1. pristine tungsten (110) substrate, surface W atom (bonded to 10 W, and to Cl of the adsorbate; level with the adsorbate-free surface's top heavy atom; one of 7 alike) beside reacted WCl6 (split into Cl4W (on W) and 2 × Cl (on W)), surface coverage 0.88 nm⁻²: RPBE ΔSCF on r2SCAN+rVV10 geometries (remark: its lab check passed, but had no case like this; other products may be lower) W 4f7/2 core-level binding energy relative to E_F (calibrated against one experimental peak) 31.25 eV, W 4f7/2 CLS relative to the substrate component -0.14 eV